BEEF-vdW gives FeIr7 (Fm-3m) (at 10 GPa) (remark: not the ground state; doubtful) an electronic density of states near the Fermi level (within about 0.2 eV) of 0.983 states/eV per atom.

r2SCAN-L predicts that Sc2WMo (P4mm) has an electronic density of states near the Fermi level (within about 0.2 eV) of 0.772 states/eV per atom and a ⟨vF⟩ of 3.242 10⁵ m/s.

DFT (PBEsol) gives SrMn2Sb2 (P-3m1) (+2% biaxial strain in the (0001) plane, other dimensions held) (remark: not the ground state) an electronic density of states near the Fermi level (within about 0.2 eV) of 1.273 states/eV per atom, a spin polarization near the Fermi level of -53.73 %, a largest atomic spin magnetic moment of 3.530 μB, a total energy per atom referenced to zero strain of 5.448 meV/atom and a mean in-plane normal stress in the tension-positive convention of 1.168 GPa.

DFT-LDA gives Ti4CuGaN2 (P-6m2) an electronic density of states near the Fermi level (within about 0.2 eV) of 0.612 states/eV per atom.

vdW-DF-cx predicts that Si7C (Amm2) (+3.38% shear strain between [100] and [001]) has an electronic density of states near the Fermi level (within about 0.2 eV) of 0.102 states/eV per atom, a total energy per atom referenced to zero strain of 4.718 meV/atom and a τ of 2.508 GPa.

DFT (r2SCAN) predicts that BaPt4Cd (F-43m) (-2% biaxial strain in the (001) plane) has an electronic density of states near the Fermi level (within about 0.2 eV) of 0.696 states/eV per atom, a total energy per atom referenced to zero strain of 9.532 meV/atom and a mean in-plane normal stress in the tension-positive convention of -4.069 GPa.

r2SCAN+SOC predicts that Heusler TiRu2Al (Fm-3m) has an electronic density of states near the Fermi level (within about 0.2 eV) of 0.872 states/eV per atom and a ⟨vF⟩ of 3.388 10⁵ m/s.

DFT (r2SCAN) gives Y3IrZn2 (P4/mmm) an electronic density of states near the Fermi level (within about 0.2 eV) of 0.611 states/eV per atom, an intraband plasma frequency ωp (isotropic average) of 4.334 eV, a Drude ħω_p (ab-plane component) of 4.787 eV, a bare c-axis plasma frequency ωp,c of 3.244 eV, a direction-averaged ρλ of 14.88 10⁻¹⁶ Ω m² and an ab-plane ρ × λ of 12.66 10⁻¹⁶ Ω m².

hybrid DFT (HSE06) predicts that Mg2Os2P (P4/mbm) has an electronic density of states near the Fermi level (within about 0.2 eV) of 0.153 states/eV per atom.

DFT (PBEsol) gives VCo3Al2 (P4/mmm) (on the lattice of VCo3Ga2) an electronic density of states near the Fermi level (within about 0.2 eV) of 0.667 states/eV per atom.

MS-B86bl gives Pd3In2S2 (R-3m) an electronic density of states near the Fermi level (within about 0.2 eV) of 0.409 states/eV per atom.

DFT-LDA predicts that Pt2AgSn (Fm-3m) has an electronic density of states near the Fermi level (within about 0.2 eV) of 0.397 states/eV per atom and a ⟨vF⟩ of 9.285 10⁵ m/s.

hybrid DFT (HSE06) gives HfPd2Al (P63/mmc) an electronic density of states near the Fermi level (within about 0.2 eV) of 0.421 states/eV per atom.

DFT-LDA predicts that CaYCd2 (Fm-3m) has an electronic density of states near the Fermi level (within about 0.2 eV) of 0.616 states/eV per atom and a ⟨vF⟩ of 5.146 10⁵ m/s.

DFT (PBEsol) gives Pb3SnO (Pm-3m) (on the lattice of Ca3SnO) an electronic density of states near the Fermi level (within about 0.2 eV) of 0.214 states/eV per atom.

AM05 gives fcc Cu (+3.6% shear strain between [001] and [110]) an electronic density of states near the Fermi level (within about 0.2 eV) of 0.296 states/eV per atom, a ⟨vF⟩ of 10.97 10⁵ m/s, an intraband plasma frequency ωp (isotropic average) of 9.152 eV, a direction-averaged ρλ of 6.494 10⁻¹⁶ Ω m², a total energy per atom referenced to zero strain of 4.282 meV/atom and a τ of 3.384 GPa. Experimentally, unstrained Cu (Fm-3m) has a plasma energy of 9.3 eV (bulk).

BEEF-vdW gives FeB-type TiSi (Pnma) (-0.5% biaxial strain in the (001) plane) an electronic density of states near the Fermi level (within about 0.2 eV) of 0.314 states/eV per atom, a total energy per atom referenced to zero strain of 0.906 meV/atom and a mean in-plane normal stress in the tension-positive convention of -1.648 GPa.

DFT (PBEsol) predicts that Nb2ZnC (P63/mmc) (-1% biaxial strain in the (10-10) plane) has an electronic density of states near the Fermi level (within about 0.2 eV) of 0.377 states/eV per atom, a total energy per atom referenced to zero strain of 2.921 meV/atom and a mean in-plane normal stress in the tension-positive convention of -3.236 GPa.

hybrid DFT (HSE06) gives Zr4B2SbS (P-6m2) an electronic density of states near the Fermi level (within about 0.2 eV) of 0.318 states/eV per atom.

HISS predicts that W3Mn (Cmmm) has an electronic density of states near the Fermi level (within about 0.2 eV) of 0.351 states/eV per atom, a spin polarization near the Fermi level of 41.94 % and a largest atomic spin magnetic moment of 4.102 μB.

r2SCAN+rVV10 predicts that MgYPt2Al2 (P-3m1) has an electronic density of states near the Fermi level (within about 0.2 eV) of 0.445 states/eV per atom.

DFT (r2SCAN) gives Ag3Ge (Pm-3m) an electronic density of states near the Fermi level (within about 0.2 eV) of 0.303 states/eV per atom, a ⟨vF⟩ of 10.98 10⁵ m/s, a G_Hill of 23.52 GPa, a Young's modulus (Voigt–Reuss–Hill average) of 65.30 GPa, an elastic modulus C11 of 118.8 GPa and an elastic modulus C12 of 86.71 GPa.

DFT (r2SCAN) gives NbAlCo4 (F-43m) an electronic density of states near the Fermi level (within about 0.2 eV) of 1.169 states/eV per atom.

hybrid DFT (HSE06) gives CuSbTe (Pmn21) an electronic density of states near the Fermi level (within about 0.2 eV) of 0.345 states/eV per atom.